First-principles data

Compound; Space group; Case; Method; Remark; Result
Hg3Zn2Te5; I-4m2; +1.2% uniaxial strain along [001]; PET-OMAD-S+D3(BJ) (machine-learned potential); -; lowest optical phonon at the zone centre (negative if imaginary) 11.36 cm⁻¹
Rb3VO4; #215; -; PET-OMat-S (machine-learned potential); -; volume 24 Å³ per atom
Cs2NaInBr4; #10; -; rev-vdW-DF2; doubtful: it includes the strain energy of another functional's geometry; energy of formation -1.7 eV per atom
CaMgZn2Al2; #164; -; DFT (PBEsol); -; energy of formation -0.2 eV per atom
α-AgGaO2; #166; external pressure of 5 GPa; DFT (r2SCAN); -; change in volume -2.917 %
ZrAuGe; #187; -; DFT (PBEsol); -; bulk modulus 139 GPa
N2Te3O; #9; -; DFT (LDA); -; density of states within about 0.4 eV of the Fermi level 0.245 states/eV per atom
LiScSTe; #156; -; DFT (r2SCAN); -; energy of formation -1.7 eV per atom
Z-phase TaCrN; #129; (001)-plane biaxial strain: -0.75%; hybrid DFT (HSE06); -; lowest optical phonon at the zone centre (negative if imaginary) 115.0 cm⁻¹
ScPdCuGe2; #119; (001) plane strained biaxially by -3.6%, remaining dimensions unchanged; DFT (r2SCAN); -; "mean distance to the nearest neighbour 2.475 Å; shortest distance from Ge to its first shell of neighbours 2.313 Å; longest distance from Ge to its first shell of neighbours 2.414 Å"
Ga3AsSb2; I-4m2; -; DFT (r2SCAN); -; "lattice constant a 4.231 Å; lattice constant c 17.93 Å; density 5.460 g/cm³; mean distance to the nearest neighbour 2.572 Å"
CaBi2HfO6; #146; -; DFT (PBEsol); -; volume 15 Å³ per atom
Y3Zr3Sb5As; Cm; -; PET-MAD-S 1.6 (machine-learned potential); -; bulk modulus 76 GPa
ZrCuGa; #187; -; DFT (r2SCAN); -; "resistivity from phonons at 300 K (in the basal plane) 24.10 μΩ cm; resistivity from phonons at 300 K (along c) 61.08 μΩ cm; electron-phonon coupling constant λ 0.173; electrons' mean free path at 300 K 14.30 nm"
Rb2InBiI6; #146; -; DFT (PBEsol); -; lowest optical phonon at the zone centre (negative if imaginary) 24.04 cm⁻¹
ScNi2Ge2; #139; -; DFT (r2SCAN); -; lowest optical phonon at the zone centre (negative if imaginary) 102.8 cm⁻¹
C15 ZrCo2; #227; -; DFT (r2SCAN); -; resistivity at 300 K 45 μΩ cm
Mg4SnS3Se2; #44; -; HISS; -; computed band gap 1.5 eV
Zr2N; #164; -; DFT (LDA); doubtful: it includes the strain energy of another functional's geometry; energy of formation -1.5 eV per atom
Ge6SSe4Te; #156; -; hybrid DFT (HSE06); -; volume 24 Å³ per atom
MgMnPt2; #47; external pressure of 3 GPa; PBEsol+SOC; -; net moment 0.0 μB per atom
Ba2LaTaO6; #12; -; DD-RSH-CAM; -; computed smallest direct gap 6.366 eV
NaAlS2; #160; -; PET-MAD-S 1.6 (machine-learned potential); -; energy of formation -1.4 eV per atom
SnGeP2; #122; -; rev-vdW-DF2; -; lowest optical phonon at the zone centre (negative if imaginary) 58.51 cm⁻¹